Computed values

[DFT-LDA] ferroelectric orthorhombic ZrO2, +1% (001) biaxial strain: hole mass (harmonic mean over directions) = 1.868 m_e
[rSCAN] GeSiCSn (No. 25): density of states within about 0.2 eV of the Fermi level = 0.242 states/eV per atom, mean Fermi velocity = 8.905 10⁵ m/s
[GGA-PBE] Al2GaP2As (P3m1), +1% uniaxial strain along [11-20]: energy relative to the unstrained cell = 0.771 meV/atom, uniaxial stress, positive in tension = 1.175 GPa
[PBE+U] Pb2FeGe2O7 (P-421m): magnetic moment = 0.00 μB per atom
[MACE-MPA-0 (machine-learned potential)] RuNiSi4 (R-3m): elastic constant C44 = 32.45 GPa, Poisson's ratio (Hill average) = 0.449, longitudinal speed of sound in a polycrystal = 5.830 km/s, transverse speed of sound in a polycrystal = 1.777 km/s, elastic Debye temperature = 248.1 K
[DFT-LDA] cubic perovskite SnPbO3: electron effective mass = 0.20 electron masses
[SevenNet-l3i5+D3(BJ) (machine-learned potential)] willemite-II Si3N4 (I-43d), +0.5% biaxial strain in the (111) plane: energy relative to the unstrained cell = 0.911 meV/atom, mean in-plane stress, positive in tension = 3.024 GPa
[HSE06@PBE] SrO (No. 194), initialized in the P63/mmc phase: calculated smallest direct gap = 4.228 eV; vs experiment: SrO (NaCl type, Fm-3m): smallest direct gap = 5.79 eV (single crystal, 2 K, direct gap at X point)